Simulation summary

A recoiling Ga atom in GaSb (F-43m) (bonded to 4 Sb, 144-atom cell at 0 K, kicked about 3° off [110], 38° from pointing at a bonded neighbour, on a line that passes 0.2 Å from the Ga atom 4.3 Å ahead, one trajectory after a recoil of 8.29 eV) was studied in RPBE on r²SCAN geometries (remark: not checked against measurements), where its excess potential energy ΔE_pot over the pristine lattice at the trajectory's highest-energy snapshot equals 6.20 eV.

Within PBEsol on r²SCAN geometries, a struck P lattice atom in InP (F4̄3m, #216) (struck atom bonded to 4 In, 17.2 eV transferred, single event, 144 atoms per cell, 0 K, initial momentum ~3° off [110] and 33° off the direction to a bonded atom, P lying 4.2 Å downrange at a lateral offset of 0.2 Å) (remark: not checked against measurements) is found to have an excess potential energy ΔE_pot over the pristine lattice at the trajectory's highest-energy snapshot of 11.66 eV.

Within r²SCAN molecular dynamics, a struck Al lattice atom in AlSb (F4̄3m, #216) (PKA coordinated by 4 Sb, 144-atom supercell, 0 K, recoil direction [-1 -0.72 0.65], 11° from the direction to a bonded neighbor, impact parameter 0.5 Å with the Sb atom 2.6 Å ahead, single trajectory, PKA energy 18.8 eV) is found to have a PE at 3.91 fs, referenced to the perfect lattice of 1.24 eV, a PE at 4.91 fs, referenced to the perfect lattice of 2.15 eV, a PE at 7.02 fs, referenced to the perfect lattice of 5.18 eV, a PE at 10.88 fs, referenced to the perfect lattice of 13.01 eV, a PE at 16.12 fs, referenced to the perfect lattice of 10.79 eV and a PE at 24.43 fs, referenced to the perfect lattice of 2.40 eV.

A recoiling Al atom in AlAs (F-43m) (bonded to 4 As, 144-atom cell at 0 K, kicked about 3° off [-1-1-1], 68° from pointing at a bonded neighbour, on a line that passes 2.1 Å from the As atom 4.2 Å ahead, one trajectory after a recoil of 9.09 eV) was studied in RPBE on r²SCAN geometries (remark: not checked against measurements), where its excess potential energy ΔE_pot over the pristine lattice at the trajectory's highest-energy snapshot equals 6.87 eV.

A recoiling N atom in BN (F-43m) (bonded to 4 B, 184-atom cell at 0 K, kicked along [-0.08 -1 -0.75], 33° from pointing at a bonded neighbour, on a line that passes 0.4 Å from the N atom 2.5 Å ahead, one trajectory after a recoil of 32.6 eV) was studied in RPBE on r²SCAN geometries (remark: not checked against measurements), where its excess potential energy ΔE_pot over the pristine lattice at the trajectory's highest-energy snapshot equals 25.40 eV.

A struck Se lattice atom in WSe₂ (2H polytype, bonded to 3 W, 168-atom cell at 0 K, r2SCAN+rVV10 lattice, recoil about 3° off [112̄0] and 47° from a bonded neighbour, impact parameter 0.2 Å to the Se atom 3.3 Å ahead, single trajectory at 29.7 eV recoil energy) was studied in r²SCAN molecular dynamics, where its PE at 6.63 fs, referenced to the perfect lattice equals 1.90 eV, its PE at 8 fs, referenced to the perfect lattice equals 2.74 eV, its PE at 12.24 fs, referenced to the perfect lattice equals 5.91 eV, its PE at 18.44 fs, referenced to the perfect lattice equals 10.90 eV, its PE at 28.74 fs, referenced to the perfect lattice equals 13.72 eV and its PE at 41.1 fs, referenced to the perfect lattice equals 10.64 eV.

A struck Si lattice atom in Si₂N₂O (sinoite structure, c < b < a, PKA bonded to 3 N and 1 O, 200-atom cell, 0 K, recoil along [0.4 -1 0.14], 32° from the nearest bond direction, impact parameter 0.5 Å to the Si atom 3.0 Å ahead, single trajectory at E_PKA = 56.3 eV) was studied in r²SCAN molecular dynamics, where its PE at 3.44 fs, referenced to the perfect lattice equals 10.31 eV, its PE at 5.24 fs, referenced to the perfect lattice equals 15.44 eV, its PE at 7.24 fs, referenced to the perfect lattice equals 15.67 eV, its PE at 11.14 fs, referenced to the perfect lattice equals 25.10 eV, its PE at 17.09 fs, referenced to the perfect lattice equals 29.82 eV and its PE at 24.18 fs, referenced to the perfect lattice equals 31.78 eV.

A struck Sb lattice atom in Sb₂Te₃ (tetradymite structure, PKA bonded to 6 Te, 140-atom supercell at 0 K, r2SCAN+rVV10 lattice, recoil about 3° off a bond axis, pointing toward that neighbour, 3° from the nearest bond direction, 54° from the c axis, impact parameter 0.1 Å with the Te atom 3.0 Å ahead, single trajectory at 14.3 eV recoil energy) was studied in r²SCAN molecular dynamics, where its PE at 78.21 fs, referenced to the perfect lattice equals 7.12 eV, its PE at 115.29 fs, referenced to the perfect lattice equals 6.28 eV, its PE at 172.8 fs, referenced to the perfect lattice equals 8.71 eV, its PE at 255.3 fs, referenced to the perfect lattice equals 10.26 eV, its PE at 382.8 fs, referenced to the perfect lattice equals 8.43 eV and its PE at 577.8 fs, referenced to the perfect lattice equals 7.12 eV.

Within r²SCAN molecular dynamics, a struck O lattice atom in ZnGaInO₄ (layered, Ga/Zn-ordered structure, axes b < a < c, bonded to 2 Ga and 2 Zn, 182-atom cell at 0 K, kicked about 3° off the line of one of its bonds, towards that neighbour, 3° from pointing at a bonded neighbour, 82° from the c axis, on a line that passes 0.1 Å from the Ga atom 1.9 Å ahead, one trajectory after a recoil of 35.7 eV) (remark: may be off, as a trajectory didn't conserve energy well) is found to have a PE at 2.71 fs, referenced to the perfect lattice of 7.44 eV, a PE at 3.82 fs, referenced to the perfect lattice of 18.65 eV, a PE at 5.68 fs, referenced to the perfect lattice of 28.11 eV, a PE at 8.64 fs, referenced to the perfect lattice of 3.43 eV, a PE at 12.76 fs, referenced to the perfect lattice of 2.15 eV and a PE at 18.51 fs, referenced to the perfect lattice of 6.84 eV.